Rb2AgCrCl6 (Fm-3m, #225)
functional: r2SCAN meta-GGA
D_calc: 3.51 g/cc
energy above the convex hull of competing phases: -5 meV/atom
atomization energy per atom: 3.25 eV/atom

Hf5Ga2C3 (R-3m)
functional: r2SCAN meta-GGA
D_calc: 11.45 g/cc
energy above the convex hull of competing phases: 9 meV/atom
atomization energy per atom: 6.94 eV/atom
D(E_F): 0.23 per eV per atom

Mg2CdTe3 (Cc, #9)
functional: r2SCAN meta-GGA
D_calc: 4.39 g/cc
energy above the convex hull of competing phases: 2 meV/atom
atomization energy per atom: 2.78 eV/atom

Ba3Al3N5 (P-1, #2)
functional: r2SCAN meta-GGA
D_calc: 5.25 g/cc
energy above the convex hull of competing phases: 42 meV/atom
atomization energy per atom: 4.89 eV/atom

orthorhombic HoAlO3
functional: r2SCAN meta-GGA
D_calc: 7.92 g/cc
energy above the convex hull of competing phases: -6 meV/atom

Ra3Mo2O9 (R-3c, #167)
functional: r2SCAN meta-GGA
D_calc: 7.67 g/cc
atomization energy per atom: 5.68 eV/atom

TiOsBe2 (Fm-3m, #225)
functional: r2SCAN meta-GGA
D_calc: 9.34 g/cc
atomization energy per atom: 5.40 eV/atom
D(E_F): 0.631 per eV per atom

La2SnTe (R-3m, #166)
functional: r2SCAN meta-GGA
D_calc: 6.11 g/cc
energy above the convex hull of competing phases: 12 meV/atom
atomization energy per atom: 4.77 eV/atom
D(E_F): 0.15 per eV per atom

MgAu2Ga2 (P-3m1, #164)
functional: r²SCAN+rVV10
D_calc: 10.09 g/cc
atomization energy per atom: 3.42 eV/atom
D(E_F): 0.145 per eV per atom

InSiTe (R-3m, #166)
functional: r²SCAN+rVV10
D_calc: 5.02 g/cc
energy above the convex hull of competing phases: 100 meV/atom
atomization energy per atom: 3.52 eV/atom

WRh2Zn (P4/mmm, #123)
functional: r2SCAN meta-GGA
D_calc: 13.50 g/cc
energy above the convex hull of competing phases: 4 meV/atom
atomization energy per atom: 5.43 eV/atom
D(E_F): 0.49 per eV per atom

SrMnO3 (Pm-3m)
functional: r²SCAN+U
D_calc: 5.78 g/cc
energy above the convex hull of competing phases: 40 meV/atom

CaHf(BO3)2 (R-3, #148)
functional: r2SCAN meta-GGA
D_calc: 4.97 g/cc
energy above the convex hull of competing phases: -2 meV/atom
atomization energy per atom: 6.98 eV/atom

AuBe5-type ZrCu5
functional: r2SCAN meta-GGA
D_calc: 8.55 g/cc
energy above the convex hull of competing phases: 1 meV/atom
atomization energy per atom: 4.33 eV/atom
D(E_F): 0.63 per eV per atom

Te4O9 (R-3, #148)
functional: r²SCAN+rVV10
D_calc: 5.98 g/cc
energy above the convex hull of competing phases: -6 meV/atom
atomization energy per atom: 3.84 eV/atom
measured: density = 5.9 g/cm³ (single crystal)

Cu2In3 (P-3m1, #164)
functional: r2SCAN meta-GGA
D_calc: 8.13 g/cc
energy above the convex hull of competing phases: 85 meV/atom
atomization energy per atom: 2.98 eV/atom
D(E_F): 0.35 per eV per atom

BaSn2 (P-3m1, #164)
functional: rev-vdW-DF2
D_calc: 5.87 g/cc
energy above the convex hull of competing phases: -11 meV/atom
D(E_F): 0.04 per eV per atom

Ba4P (R-3m, #166)
functional: r2SCAN meta-GGA
D_calc: 3.31 g/cc
atomization energy per atom: 2.93 eV/atom
D(E_F): 0.33 per eV per atom

Rb2CdSiSe4 (I-42m, #121)
functional: r²SCAN+rVV10
D_calc: 4.55 g/cc
energy above the convex hull of competing phases: 4 meV/atom
atomization energy per atom: 3.36 eV/atom

TmCrB4 (Pbam, #55)
functional: r2SCAN meta-GGA
D_calc: 7.66 g/cc
energy above the convex hull of competing phases: -131 meV/atom
D(E_F): 0.03 per eV per atom

double perovskite Lu2NiMnO6
functional: r²SCAN+U
D_calc: 8.83 g/cc
energy above the convex hull of competing phases: -13 meV/atom

2H-AuAlO2
functional: r2SCAN meta-GGA
D_calc: 9.55 g/cc
energy above the convex hull of competing phases: 15 meV/atom
atomization energy per atom: 5.26 eV/atom

BaCaSn (Pnma)
functional: r2SCAN meta-GGA
D_calc: 4.30 g/cc
energy above the convex hull of competing phases: -58 meV/atom
atomization energy per atom: 3.27 eV/atom

Pt4Au5 (I4/mmm, #139)
functional: vdW-DF-cx
D_calc: 20.07 g/cc
energy above the convex hull of competing phases: 17 meV/atom
D(E_F): 0.97 per eV per atom